Calculated properties

low-density a-InGaZnO4 (ρ = 5.53 g/cm³), O atom (bonded to 3 In; 3.28 Å from the defect) at an O vacancy (charge +2; the missing O was bonded to 3 In and 1 Ga; nearest metals In at 1.7 Å, Ga at 2.5 Å, In at 2.5 Å, In at 2.6 Å and Zn at 3.0 Å) / LAK on r2SCAN geometries (remark: such values missed their lab check; a learned potential made the glass; includes a lasting rearrangement of the glass; the sign means little, as η is near 1) / C_Q(¹⁷O): 4.49 MHz